Computed values

Compound  Symmetry  Case  experiment  Theory  Result
BaCu2  P6/mmm  -  -  the learned potential PET-MAD, at its own relaxed structure and not DFT's  MLIP-relaxed volume 23.95 A^3/atom; MLFF-predicted E_form after MLFF relaxation 0.004 eV atom⁻¹; ΔE_MLIP vs. competing phases (all phases MLIP-relaxed) 52 meV/atom
hexagonal V2N  -  -  -  r²SCAN  modulus of elasticity in shear 151 GPa; E-modulus 385 GPa
Ta3V  Pnnm  -  -  r²SCAN  atomic volume 17.2 A^3/atom
RhZn3Sb3  Pm  -  -  r2SCAN+rVV10  formation energy -0.18 eV atom⁻¹
Zr2InB2  P-6m2  -  -  r²SCAN  incompressibility 145 GPa
Ga2V2S5  P-3m1  start: r²SCAN  -  spin-polarised G0W0 from r2SCAN  E(lowest empty d) − E_CBM (G0W0, r2SCAN starting point) 1.31 eV
CoAlSi  P2_1/m  -  -  r²SCAN  calculated band gap 0.00 eV
Co8B(311) surface  Fm-3m  -  -  r²SCAN  E_vac − E_F 4.49 eV
Ga(CO3)F  I4/m  -  -  r2SCAN+rVV10  density 3.21 g/cm^3; formation energy ΔE_cp relative to the most competing phases 18 meV/atom; cohesive energy (E_coh) 5.29 eV atom⁻¹
BrF5  Pnma  -  -  HSE  calculated band gap 5.34 eV
Ti4MnC5(310) surface  I4/m  -  -  r²SCAN  surface energy σ 1.74 J m-2
NiFe5B16N16S6  C2  double counting: fixed, bands: r2scan, kelvin: 600  -  r2SCAN+DMFT at 600 K with a fixed double counting  magnetic-ion contribution to the states at the poorer edge of the DMFT gap (0 if there is no gap or a wide band sets it) 0.00 %
ScSBr  Pmmn  -  -  diffusion Monte Carlo on cohesion (with LDA's fixed nodes)  atomisation energy per atom calculated with diffusion QMC 4.82 eV atom⁻¹
Sc3VO  P4/mmm  -  -  r²SCAN  magnetic moment per atom 0.00 Bohr magnetons per atom
Mg2VO3  Cm  -  -  r2SCAN+U  largest local moment 2.21 μB; saturation magnetisation μ_0M_s 0.00 T; energy advantage of parallel spin alignment over the best alternative arrangement -176 meV per magnetic atom
HgWI6  P-1  -  -  r2SCAN+rVV10  atomic volume 39.7 A^3/atom
PtTiF4  P-1  -  -  r2SCAN+U  density 6.85 g/cm^3; formation energy ΔE_cp relative to the most competing phases 80 meV/atom; DOS at E_F 0.27 per eV per atom
ScIn3O3  P-31m  -  -  r²SCAN  formation energy -1.79 eV atom⁻¹
Mn6AlGe(100) surface  P4/mmm  -  -  r²SCAN  surface energy σ 1.79 J m-2
CoSe  P4_2/mnm  -  CoSe (B8, P63/mmc): density 7.647 g/cm³; CoSe (P63/mmc): cohesive energy 721 kJ/mol (heats of formation)  r2SCAN+rVV10  density 5.33 g/cm^3; cohesive energy (E_coh) 4.05 eV atom⁻¹
Ru15O32  Fmmm  -  -  r²SCAN  modulus of elasticity in shear 96 GPa; E-modulus 253 GPa
Cu2RuO5  C2/c  -  -  r²SCAN  largest local moment 0.81 μB; saturation magnetisation μ_0M_s 0.03 T; absolute spin polarisation at the Fermi level 50 %
Ni2MoS5  Pm  -  -  r2SCAN+rVV10  magnetic moment per atom 0.00 Bohr magnetons per atom
NaCdInBi2(110) surface  P2/m  -  -  r2SCAN+rVV10  surface energy σ 0.42 J m-2